[r2SCAN] HfZr₁₄Ta (space group Amm2): mean Bader charge (Hf) = -0.14 e, mean Bader charge (Zr) = 0.15 e, mean Bader charge (Ta) = -1.98 e
[r2SCAN] Ni₄Cu₂Zn₃ (space group C2/m): mean Bader charge (Ni) = -0.16 e, mean Bader charge (Cu) = -0.04 e, mean Bader charge (Zn) = 0.24 e
[r2SCAN] ordered Au₇Sn₀.₅Ge₀.₅ (space group Amm2): mean Bader charge (Au) = -0.08 e, mean Bader charge (Sn) = 0.80 e, mean Bader charge (Ge) = 0.34 e
[r2SCAN] Mg₅Sn₄Bi (space group P4/mmm): mean Bader charge (Mg) = 1.46 e, mean Bader charge (Sn) = -1.51 e, mean Bader charge (Bi) = -1.27 e
[r2SCAN+rVV10] C₃H₉Cl₄SSb (space group C2/c): mean Bader charge (Sb) = 1.68 e, mean Bader charge (C) = -0.18 e, mean Bader charge (H) = 0.11 e, mean Bader charge (S) = 0.39 e, mean Bader charge (Cl) = -0.63 e
[r2SCAN] Ba₂RhPt₃Sn₄ (space group P4̄m2): mean Bader charge (Ba) = 1.31 e, mean Bader charge (Rh) = -0.71 e, mean Bader charge (Pt) = -1.26 e, mean Bader charge (Sn) = 0.47 e
[r2SCAN] YB (space group Pnma): mean Bader charge (Y) = 1.30 e, mean Bader charge (B) = -1.30 e
[r2SCAN] NbNi₂Ru (space group P4/mmm): mean Bader charge (Nb) = 1.30 e, mean Bader charge (Ni) = -0.33 e, mean Bader charge (Ru) = -0.63 e
[r2SCAN+rVV10] C₁₄H₁₂Cl₂Te₂ (space group C2/c): mean Bader charge (C) = -0.05 e, mean Bader charge (H) = 0.07 e, mean Bader charge (Te) = 0.25 e, mean Bader charge (Cl) = -0.32 e
[r2SCAN] Rh₂IrInB (space group P4/mmm): mean Bader charge (Rh) = -0.23 e, mean Bader charge (Ir) = -0.55 e, mean Bader charge (In) = 0.95 e, mean Bader charge (B) = 0.05 e
[r2SCAN] ScNb₃In₂C₂ (space group P3m1): mean Bader charge (Sc) = 1.55 e, mean Bader charge (Nb) = 1.23 e, mean Bader charge (In) = -0.66 e, mean Bader charge (C) = -1.96 e
[r2SCAN+U] MnSO₄ (manganese sulfate) (space group Pnma): mean Bader charge (Mn) = 1.64 e, mean Bader charge (S) = 4.10 e, mean Bader charge (O) = -1.44 e
[r2SCAN] K2NaV5O14·5H2O (space group P-1): mean Bader charge (K) = 0.90 e, mean Bader charge (Na) = 0.90 e, mean Bader charge (V) = 2.30 e, mean Bader charge (O) = -1.07 e, mean Bader charge (H) = 0.62 e
[r2SCAN+rVV10] BiO(IO3) (space group Pca21): mean Bader charge (Bi) = 2.03 e, mean Bader charge (I) = 2.73 e, mean Bader charge (O) = -1.19 e
[r2SCAN] V₃CoNi₂ (space group P4/mmm): mean Bader charge (V) = 0.80 e, mean Bader charge (Co) = -0.82 e, mean Bader charge (Ni) = -0.80 e
[r2SCAN] Mn₂Pd₆Sn (space group P1̄): mean Bader charge (Mn) = 0.90 e, mean Bader charge (Pd) = -0.42 e, mean Bader charge (Sn) = 0.73 e
[r2SCAN] Nb₂IrSi₂ (space group C2/m): mean Bader charge (Nb) = 1.10 e, mean Bader charge (Ir) = -2.07 e, mean Bader charge (Si) = -0.06 e
[r2SCAN+rVV10] Sr₃Sb₂O (space group Pbam): mean Bader charge (Sr) = 1.44 e, mean Bader charge (Sb) = -1.40 e, mean Bader charge (O) = -1.52 e
[r2SCAN+rVV10] K₁₂O₃SI₄ (space group Im3̄m): mean Bader charge (K) = 0.79 e, mean Bader charge (O) = -1.53 e, mean Bader charge (S) = -1.52 e, mean Bader charge (I) = -0.84 e
[r2SCAN] Y₃ZrZn₄ (space group P4/mmm): mean Bader charge (Y) = 1.47 e, mean Bader charge (Zr) = 1.05 e, mean Bader charge (Zn) = -1.37 e
[r2SCAN] Mn2FeIr9 (space group P4/mmm): mean Bader charge (Mn) = 1.03 e, mean Bader charge (Fe) = 0.91 e, mean Bader charge (Ir) = -0.33 e
[r2SCAN+rVV10] RbAcGeSe₄ (space group P2₁/m): mean Bader charge (Rb) = 0.83 e, mean Bader charge (Ac) = 2.03 e, mean Bader charge (Ge) = 1.00 e, mean Bader charge (Se) = -0.97 e
[r2SCAN+rVV10] C₉H₁₁ClN₂O (space group P1̄): mean Bader charge (C) = 0.19 e, mean Bader charge (H) = 0.27 e, mean Bader charge (O) = -1.23 e, mean Bader charge (N) = -1.35 e, mean Bader charge (Cl) = -0.77 e
[r2SCAN+U] Li₂CuO₂ (lithium cuprate) (space group C2/m): mean Bader charge (Li) = 0.88 e, mean Bader charge (Cu) = 1.05 e, mean Bader charge (O) = -1.40 e
[r2SCAN] Sr3In4Ge2 (space group C2/m): mean Bader charge (Sr) = 1.35 e, mean Bader charge (In) = -0.38 e, mean Bader charge (Ge) = -1.26 e
[r2SCAN+rVV10] Na2YSbSe4 (space group P2/m): mean Bader charge (Na) = 0.86 e, mean Bader charge (Y) = 1.96 e, mean Bader charge (Sb) = 1.10 e, mean Bader charge (Se) = -1.19 e
[r2SCAN] Mg₃Zn₈In (space group P3m1): mean Bader charge (Mg) = 1.56 e, mean Bader charge (Zn) = -0.57 e, mean Bader charge (In) = -0.11 e
[r2SCAN] ScCu8Zn4 (space group I4/mmm): mean Bader charge (Sc) = 1.66 e, mean Bader charge (Cu) = -0.21 e, mean Bader charge (Zn) = 0.00 e
[r2SCAN] W₃CoB₃ (space group Cmcm): mean Bader charge (W) = 0.88 e, mean Bader charge (Co) = -0.26 e, mean Bader charge (B) = -0.79 e
[r2SCAN+rVV10] PtAsSe₄ (space group C2/m): mean Bader charge (Pt) = 0.19 e, mean Bader charge (As) = 0.63 e, mean Bader charge (Se) = -0.21 e
[r2SCAN] YMgB₁₄ (space group Imma): mean Bader charge (Y) = 1.74 e, mean Bader charge (Mg) = 1.68 e, mean Bader charge (B) = -0.24 e
[r2SCAN] WRhIr (space group P21/m): mean Bader charge (W) = 0.98 e, mean Bader charge (Rh) = -0.34 e, mean Bader charge (Ir) = -0.64 e